First-principles data

Task: estimate the DFT (r2SCAN) result for FeMo6Se8 (P1).
Answer: electron effective mass for density of states calculations 6.2 mₑ, electron effective density of states (Nc) at 300 K 3.9e+20 per cm³, CB1–CB2 separation within the CBM spin channel 0.16 eV, hole effective mass mp* 2.3 mₑ, m*_DOS,h 3.3 mₑ and 300 K effective density of valence-band states NV 1.5e+20 per cm³